Simulation summary

formula; symmetry; case; functional; remark; metastable (5+/4+) defect level above the top of the valence band [eV]
monoclinic HfO2; P21/c; Ti on Hf's site next to interstitial N; DFT-r2SCAN; "Ti_Hf–N_i(+5) may not be converged; Ti_Hf–N_i can rearrange into a lower defect"; -0.34